Calculations on gaseous Rh(Me-amd)(C2H4) (name: (N,N'-dimethylacetamidinato)(ethylene)rhodium) with binary-encounter-Bethe (BEB) theory on Hartree-Fock orbitals with an ωB97M-V threshold (remark: not checked against measurements; Hartree-Fock's electronic state may differ from DFT's) yield a total electron-impact ionization cross section at 50 eV of 24.2 Å², a total electron-impact ionization cross section at 70 eV of 25.8 Å², a total electron-impact ionization cross section at 100 eV of 25.3 Å², a total electron-impact ionization cross section at 200 eV of 20.4 Å², a total electron-impact ionization cross section at 500 eV of 12.1 Å² and a total electron-impact ionization cross section at 1000 eV of 7.39 Å².
Calculations on gaseous HfBr3 (name: hafnium tribromide) with binary-encounter-Bethe (BEB) theory on Hartree-Fock orbitals with an ωB97M-V threshold (remark: not checked against measurements; Hartree-Fock's electronic state may differ from DFT's) yield a total electron-impact ionization cross section at 50 eV of 15.3 Å², a total electron-impact ionization cross section at 70 eV of 15.5 Å², a total electron-impact ionization cross section at 100 eV of 14.5 Å², a total electron-impact ionization cross section at 200 eV of 11.0 Å², a total electron-impact ionization cross section at 500 eV of 6.19 Å² and a total electron-impact ionization cross section at 1000 eV of 3.69 Å².
Calculations on gaseous SiEt(NMe2) (name: (dimethylamido)(ethyl)silicon) with binary-encounter-Bethe (BEB) theory on Hartree-Fock orbitals with an ωB97M-V threshold (remark: not checked against measurements) yield a total electron-impact ionization cross section at 50 eV of 16.1 Å², a total electron-impact ionization cross section at 70 eV of 16.8 Å², a total electron-impact ionization cross section at 100 eV of 16.2 Å², a total electron-impact ionization cross section at 200 eV of 12.6 Å², a total electron-impact ionization cross section at 500 eV of 7.27 Å² and a total electron-impact ionization cross section at 1000 eV of 4.38 Å².
With binary-encounter-Bethe (BEB) theory on Hartree-Fock orbitals with an ωB97M-V threshold, we obtain for gaseous Sn(hmds)2 (name: bis(bis(trimethylsilyl)amido)tin) (remark: not checked against measurements) a total electron-impact ionization cross section at 50 eV of 51.3 Å², a total electron-impact ionization cross section at 70 eV of 53.8 Å², a total electron-impact ionization cross section at 100 eV of 51.9 Å², a total electron-impact ionization cross section at 200 eV of 40.4 Å², a total electron-impact ionization cross section at 500 eV of 23.3 Å² and a total electron-impact ionization cross section at 1000 eV of 14.0 Å².
Calculations on gaseous RhCp(NH3) (name: ammine(cyclopentadienyl)rhodium) with binary-encounter-Bethe (BEB) theory on Hartree-Fock orbitals with an ωB97M-V threshold (remark: not checked against measurements; Hartree-Fock's electronic state may differ from DFT's) yield a total electron-impact ionization cross section at 50 eV of 20.5 Å², a total electron-impact ionization cross section at 70 eV of 21.4 Å², a total electron-impact ionization cross section at 100 eV of 20.8 Å², a total electron-impact ionization cross section at 200 eV of 16.6 Å², a total electron-impact ionization cross section at 500 eV of 9.81 Å² and a total electron-impact ionization cross section at 1000 eV of 5.97 Å².
With binary-encounter-Bethe (BEB) theory on Hartree-Fock orbitals with an ωB97M-V threshold, we obtain for gaseous InMe(NMe2) (name: (dimethylamido)(methyl)indium) (remark: not checked against measurements) a total electron-impact ionization cross section at 50 eV of 14.4 Å², a total electron-impact ionization cross section at 70 eV of 15.3 Å², a total electron-impact ionization cross section at 100 eV of 14.9 Å², a total electron-impact ionization cross section at 200 eV of 11.9 Å², a total electron-impact ionization cross section at 500 eV of 7.12 Å² and a total electron-impact ionization cross section at 1000 eV of 4.37 Å².
With binary-encounter-Bethe (BEB) theory on Hartree-Fock orbitals with an ωB97M-V threshold, we obtain for gaseous SrI (name: strontium monoiodide) (remark: not checked against measurements) a total electron-impact ionization cross section at 50 eV of 11.7 Å², a total electron-impact ionization cross section at 70 eV of 10.7 Å², a total electron-impact ionization cross section at 100 eV of 9.27 Å², a total electron-impact ionization cross section at 200 eV of 6.28 Å², a total electron-impact ionization cross section at 500 eV of 3.27 Å² and a total electron-impact ionization cross section at 1000 eV of 1.89 Å².
Calculations on gaseous SiMe2(OSiMe3) (name: dimethyl(trimethylsiloxo)silicon) with binary-encounter-Bethe (BEB) theory on Hartree-Fock orbitals with an ωB97M-V threshold (remark: not checked against measurements) yield a total electron-impact ionization cross section at 50 eV of 20.6 Å², a total electron-impact ionization cross section at 70 eV of 21.8 Å², a total electron-impact ionization cross section at 100 eV of 21.2 Å², a total electron-impact ionization cross section at 200 eV of 16.6 Å², a total electron-impact ionization cross section at 500 eV of 9.66 Å² and a total electron-impact ionization cross section at 1000 eV of 5.83 Å².
With binary-encounter-Bethe (BEB) theory on Hartree-Fock orbitals with an ωB97M-V threshold, we obtain for gaseous aniline (remark: not checked against measurements) a total electron-impact ionization cross section at 50 eV of 14.2 Å², a total electron-impact ionization cross section at 70 eV of 15.1 Å², a total electron-impact ionization cross section at 100 eV of 14.7 Å², a total electron-impact ionization cross section at 200 eV of 11.7 Å², a total electron-impact ionization cross section at 500 eV of 6.88 Å² and a total electron-impact ionization cross section at 1000 eV of 4.17 Å².
With binary-encounter-Bethe (BEB) theory on Hartree-Fock orbitals with an ωB97M-V threshold, we obtain for gaseous Rh(allyl)(CO)2 (name: (allyl)dicarbonylrhodium) (remark: not checked against measurements; Hartree-Fock's electronic state may differ from DFT's) a total electron-impact ionization cross section at 50 eV of 16.9 Å², a total electron-impact ionization cross section at 70 eV of 18.2 Å², a total electron-impact ionization cross section at 100 eV of 18.1 Å², a total electron-impact ionization cross section at 200 eV of 15.0 Å², a total electron-impact ionization cross section at 500 eV of 9.08 Å² and a total electron-impact ionization cross section at 1000 eV of 5.59 Å².
Calculations on gaseous In(tBu)2 (name: bis(tert-butyl)indium) with binary-encounter-Bethe (BEB) theory on Hartree-Fock orbitals with an ωB97M-V threshold (remark: not checked against measurements) yield a total electron-impact ionization cross section at 50 eV of 24.7 Å², a total electron-impact ionization cross section at 70 eV of 26.1 Å², a total electron-impact ionization cross section at 100 eV of 25.3 Å², a total electron-impact ionization cross section at 200 eV of 20.1 Å², a total electron-impact ionization cross section at 500 eV of 11.8 Å² and a total electron-impact ionization cross section at 1000 eV of 7.20 Å².
Calculations on gaseous IrCp(C2H4)2 (name: (cyclopentadienyl)bis(ethylene)iridium) with binary-encounter-Bethe (BEB) theory on Hartree-Fock orbitals with an ωB97M-V threshold (remark: not checked against measurements; Hartree-Fock's electronic state may differ from DFT's) yield a total electron-impact ionization cross section at 50 eV of 26.0 Å², a total electron-impact ionization cross section at 70 eV of 27.4 Å², a total electron-impact ionization cross section at 100 eV of 26.6 Å², a total electron-impact ionization cross section at 200 eV of 21.1 Å², a total electron-impact ionization cross section at 500 eV of 12.4 Å² and a total electron-impact ionization cross section at 1000 eV of 7.52 Å².
Calculations on gaseous HfCl2(NEtMe) (name: dichloro(ethylmethylamido)hafnium) with binary-encounter-Bethe (BEB) theory on Hartree-Fock orbitals with an ωB97M-V threshold (remark: not checked against measurements; Hartree-Fock's electronic state may differ from DFT's) yield a total electron-impact ionization cross section at 50 eV of 19.2 Å², a total electron-impact ionization cross section at 70 eV of 20.2 Å², a total electron-impact ionization cross section at 100 eV of 19.6 Å², a total electron-impact ionization cross section at 200 eV of 15.5 Å², a total electron-impact ionization cross section at 500 eV of 9.01 Å² and a total electron-impact ionization cross section at 1000 eV of 5.44 Å².
With binary-encounter-Bethe (BEB) theory on Hartree-Fock orbitals with an ωB97M-V threshold, we obtain for gaseous Ru(CO)2(NH3) (name: amminedicarbonylruthenium) (remark: not checked against measurements; Hartree-Fock's electronic state may differ from DFT's) a total electron-impact ionization cross section at 50 eV of 14.0 Å², a total electron-impact ionization cross section at 70 eV of 15.1 Å², a total electron-impact ionization cross section at 100 eV of 15.0 Å², a total electron-impact ionization cross section at 200 eV of 12.4 Å², a total electron-impact ionization cross section at 500 eV of 7.57 Å² and a total electron-impact ionization cross section at 1000 eV of 4.66 Å².
With binary-encounter-Bethe (BEB) theory on Hartree-Fock orbitals with an ωB97M-V threshold, we obtain for gaseous Cu(NEtMe) (name: (ethylmethylamido)copper) (remark: not checked against measurements; Hartree-Fock's electronic state may differ from DFT's) a total electron-impact ionization cross section at 50 eV of 12.7 Å², a total electron-impact ionization cross section at 70 eV of 13.7 Å², a total electron-impact ionization cross section at 100 eV of 13.8 Å², a total electron-impact ionization cross section at 200 eV of 11.7 Å², a total electron-impact ionization cross section at 500 eV of 7.44 Å² and a total electron-impact ionization cross section at 1000 eV of 4.69 Å².
Calculations on gaseous SiH2(nBu) (name: butyldihydridosilicon) with binary-encounter-Bethe (BEB) theory on Hartree-Fock orbitals with an ωB97M-V threshold (remark: not checked against measurements) yield a total electron-impact ionization cross section at 50 eV of 14.2 Å², a total electron-impact ionization cross section at 70 eV of 14.8 Å², a total electron-impact ionization cross section at 100 eV of 14.2 Å², a total electron-impact ionization cross section at 200 eV of 11.0 Å², a total electron-impact ionization cross section at 500 eV of 6.31 Å² and a total electron-impact ionization cross section at 1000 eV of 3.79 Å².
Calculations on gaseous Nb(NtBu)F (name: (tert-butylimido)fluoroniobium) with binary-encounter-Bethe (BEB) theory on Hartree-Fock orbitals with an ωB97M-V threshold (remark: not checked against measurements; Hartree-Fock's electronic state may differ from DFT's) yield a total electron-impact ionization cross section at 50 eV of 16.8 Å², a total electron-impact ionization cross section at 70 eV of 17.9 Å², a total electron-impact ionization cross section at 100 eV of 17.6 Å², a total electron-impact ionization cross section at 200 eV of 14.3 Å², a total electron-impact ionization cross section at 500 eV of 8.54 Å² and a total electron-impact ionization cross section at 1000 eV of 5.22 Å².
With binary-encounter-Bethe (BEB) theory on Hartree-Fock orbitals with an ωB97M-V threshold, we obtain for gaseous SrF (name: strontium monofluoride) (remark: not checked against measurements) a total electron-impact ionization cross section at 50 eV of 5.78 Å², a total electron-impact ionization cross section at 70 eV of 5.47 Å², a total electron-impact ionization cross section at 100 eV of 4.95 Å², a total electron-impact ionization cross section at 200 eV of 3.70 Å², a total electron-impact ionization cross section at 500 eV of 2.14 Å² and a total electron-impact ionization cross section at 1000 eV of 1.29 Å².
With binary-encounter-Bethe (BEB) theory on Hartree-Fock orbitals with an ωB97M-V threshold, we obtain for gaseous Zr(NH2)2(NMe2)2 (name: diamidobis(dimethylamido)zirconium) (remark: not checked against measurements; Hartree-Fock's electronic state may differ from DFT's) a total electron-impact ionization cross section at 50 eV of 23.5 Å², a total electron-impact ionization cross section at 70 eV of 25.1 Å², a total electron-impact ionization cross section at 100 eV of 24.6 Å², a total electron-impact ionization cross section at 200 eV of 19.7 Å², a total electron-impact ionization cross section at 500 eV of 11.6 Å² and a total electron-impact ionization cross section at 1000 eV of 7.07 Å².
With binary-encounter-Bethe (BEB) theory on Hartree-Fock orbitals with an ωB97M-V threshold, we obtain for gaseous Ir(chd) (name: (1,3-cyclohexadiene)iridium) (remark: not checked against measurements; Hartree-Fock's electronic state may differ from DFT's) a total electron-impact ionization cross section at 50 eV of 19.6 Å², a total electron-impact ionization cross section at 70 eV of 20.5 Å², a total electron-impact ionization cross section at 100 eV of 19.9 Å², a total electron-impact ionization cross section at 200 eV of 15.7 Å², a total electron-impact ionization cross section at 500 eV of 9.22 Å² and a total electron-impact ionization cross section at 1000 eV of 5.59 Å².
With binary-encounter-Bethe (BEB) theory on Hartree-Fock orbitals with an ωB97M-V threshold, we obtain for gaseous In(allyl) (name: (allyl)indium) (remark: not checked against measurements; a structure keeps a stray imaginary mode) a total electron-impact ionization cross section at 50 eV of 12.0 Å², a total electron-impact ionization cross section at 70 eV of 12.4 Å², a total electron-impact ionization cross section at 100 eV of 11.9 Å², a total electron-impact ionization cross section at 200 eV of 9.38 Å², a total electron-impact ionization cross section at 500 eV of 5.57 Å² and a total electron-impact ionization cross section at 1000 eV of 3.41 Å².
With binary-encounter-Bethe (BEB) theory on Hartree-Fock orbitals with an ωB97M-V threshold, we obtain for gaseous GaMe(NMe3) (name: methyl(trimethylamine)gallium) (remark: not checked against measurements) a total electron-impact ionization cross section at 50 eV of 16.4 Å², a total electron-impact ionization cross section at 70 eV of 17.2 Å², a total electron-impact ionization cross section at 100 eV of 16.6 Å², a total electron-impact ionization cross section at 200 eV of 13.2 Å², a total electron-impact ionization cross section at 500 eV of 7.88 Å² and a total electron-impact ionization cross section at 1000 eV of 4.85 Å².
With binary-encounter-Bethe (BEB) theory on Hartree-Fock orbitals with an ωB97M-V threshold, we obtain for gaseous ZrClBr2 (name: dibromochlorozirconium) (remark: not checked against measurements; Hartree-Fock's electronic state may differ from DFT's) a total electron-impact ionization cross section at 50 eV of 14.4 Å², a total electron-impact ionization cross section at 70 eV of 14.8 Å², a total electron-impact ionization cross section at 100 eV of 14.0 Å², a total electron-impact ionization cross section at 200 eV of 10.7 Å², a total electron-impact ionization cross section at 500 eV of 6.06 Å² and a total electron-impact ionization cross section at 1000 eV of 3.63 Å².
With binary-encounter-Bethe (BEB) theory on Hartree-Fock orbitals with an ωB97M-V threshold, we obtain for gaseous SiMe2Ph (name: dimethyl(phenyl)silicon) (remark: not checked against measurements) a total electron-impact ionization cross section at 50 eV of 20.7 Å², a total electron-impact ionization cross section at 70 eV of 21.7 Å², a total electron-impact ionization cross section at 100 eV of 20.9 Å², a total electron-impact ionization cross section at 200 eV of 16.3 Å², a total electron-impact ionization cross section at 500 eV of 9.43 Å² and a total electron-impact ionization cross section at 1000 eV of 5.68 Å².
With binary-encounter-Bethe (BEB) theory on Hartree-Fock orbitals with an ωB97M-V threshold, we obtain for gaseous Ag(C2H4) (name: (ethylene)silver) (remark: not checked against measurements; Hartree-Fock's electronic state may differ from DFT's) a total electron-impact ionization cross section at 50 eV of 10.1 Å², a total electron-impact ionization cross section at 70 eV of 10.6 Å², a total electron-impact ionization cross section at 100 eV of 10.3 Å², a total electron-impact ionization cross section at 200 eV of 8.33 Å², a total electron-impact ionization cross section at 500 eV of 5.05 Å² and a total electron-impact ionization cross section at 1000 eV of 3.11 Å².
With binary-encounter-Bethe (BEB) theory on Hartree-Fock orbitals with an ωB97M-V threshold, we obtain for gaseous TaO(NH2)2 (name: diamidooxotantalum) (remark: not checked against measurements; Hartree-Fock's electronic state may differ from DFT's) a total electron-impact ionization cross section at 50 eV of 10.0 Å², a total electron-impact ionization cross section at 70 eV of 10.8 Å², a total electron-impact ionization cross section at 100 eV of 10.7 Å², a total electron-impact ionization cross section at 200 eV of 8.76 Å², a total electron-impact ionization cross section at 500 eV of 5.28 Å² and a total electron-impact ionization cross section at 1000 eV of 3.24 Å².
Calculations on gaseous Ir(MeCp)(cod) (name: (1,5-cyclooctadiene)(methylcyclopentadienyl)iridium) with binary-encounter-Bethe (BEB) theory on Hartree-Fock orbitals with an ωB97M-V threshold (remark: not checked against measurements; Hartree-Fock's electronic state may differ from DFT's) yield a total electron-impact ionization cross section at 50 eV of 36.8 Å², a total electron-impact ionization cross section at 70 eV of 38.9 Å², a total electron-impact ionization cross section at 100 eV of 37.8 Å², a total electron-impact ionization cross section at 200 eV of 30.0 Å², a total electron-impact ionization cross section at 500 eV of 17.6 Å² and a total electron-impact ionization cross section at 1000 eV of 10.7 Å².
With binary-encounter-Bethe (BEB) theory on Hartree-Fock orbitals with an ωB97M-V threshold, we obtain for gaseous Lu(OH)2 (name: dihydroxolutetium) (remark: not checked against measurements; Hartree-Fock's electronic state may differ from DFT's) a total electron-impact ionization cross section at 50 eV of 7.46 Å², a total electron-impact ionization cross section at 70 eV of 7.98 Å², a total electron-impact ionization cross section at 100 eV of 7.98 Å², a total electron-impact ionization cross section at 200 eV of 6.83 Å², a total electron-impact ionization cross section at 500 eV of 4.50 Å² and a total electron-impact ionization cross section at 1000 eV of 2.97 Å².
With binary-encounter-Bethe (BEB) theory on Hartree-Fock orbitals with an ωB97M-V threshold, we obtain for gaseous ZrCl2(NMe2) (name: dichloro(dimethylamido)zirconium) (remark: not checked against measurements; Hartree-Fock's electronic state may differ from DFT's) a total electron-impact ionization cross section at 50 eV of 17.0 Å², a total electron-impact ionization cross section at 70 eV of 17.9 Å², a total electron-impact ionization cross section at 100 eV of 17.4 Å², a total electron-impact ionization cross section at 200 eV of 13.7 Å², a total electron-impact ionization cross section at 500 eV of 7.96 Å² and a total electron-impact ionization cross section at 1000 eV of 4.81 Å².
Calculations on gaseous Hf(SH)3 (name: tris(sulfanyl)hafnium) with binary-encounter-Bethe (BEB) theory on Hartree-Fock orbitals with an ωB97M-V threshold (remark: not checked against measurements; Hartree-Fock's electronic state may differ from DFT's) yield a total electron-impact ionization cross section at 50 eV of 16.0 Å², a total electron-impact ionization cross section at 70 eV of 16.1 Å², a total electron-impact ionization cross section at 100 eV of 15.1 Å², a total electron-impact ionization cross section at 200 eV of 11.3 Å², a total electron-impact ionization cross section at 500 eV of 6.38 Å² and a total electron-impact ionization cross section at 1000 eV of 3.80 Å².
With binary-encounter-Bethe (BEB) theory on Hartree-Fock orbitals with an ωB97M-V threshold, we obtain for gaseous HfCl(OMe) (name: chloro(methoxo)hafnium) (remark: not checked against measurements; Hartree-Fock's electronic state may differ from DFT's; the spin-orbit correction may lower a closed shell slightly too much) a total electron-impact ionization cross section at 50 eV of 11.7 Å², a total electron-impact ionization cross section at 70 eV of 12.2 Å², a total electron-impact ionization cross section at 100 eV of 11.7 Å², a total electron-impact ionization cross section at 200 eV of 9.19 Å², a total electron-impact ionization cross section at 500 eV of 5.38 Å² and a total electron-impact ionization cross section at 1000 eV of 3.26 Å².
Calculations on gaseous Y(SH) (name: (sulfanyl)yttrium) with binary-encounter-Bethe (BEB) theory on Hartree-Fock orbitals with an ωB97M-V threshold (remark: not checked against measurements; Hartree-Fock's electronic state may differ from DFT's) yield a total electron-impact ionization cross section at 50 eV of 10.7 Å², a total electron-impact ionization cross section at 70 eV of 10.2 Å², a total electron-impact ionization cross section at 100 eV of 9.21 Å², a total electron-impact ionization cross section at 200 eV of 6.65 Å², a total electron-impact ionization cross section at 500 eV of 3.66 Å² and a total electron-impact ionization cross section at 1000 eV of 2.16 Å².